Computed values

[r2SCAN+rVV10] wurtzite Al₀.₆₇Sc₀.₃₃N(0001) capacitor with short-circuited Pt(111) electrodes, 8 cation planes thick, ordered alloy with zigzag chains of the rarer cation, fcc Pt strained to fit the film, abrupt single-domain model, with Nb in place of the metal of the electrode's first plane at its top interface, polarized away from the top interface, at the interface that the polarization points away from (remark: not checked against measurements; an electrode reconstructed): N(film)–Nb(electrode) contacts per unit interface area = 25.3 per nm², smallest interatomic separation between film-side N and electrode-side Nb = 2.30 Å, mean interfacial bond length between film N and electrode Nb = 2.38 Å, Al(film)–Nb(electrode) contacts per unit interface area = 14.5 per nm², smallest interatomic separation between film-side Al and electrode-side Nb = 2.72 Å, mean interfacial bond length between film Al and electrode Nb = 2.94 Å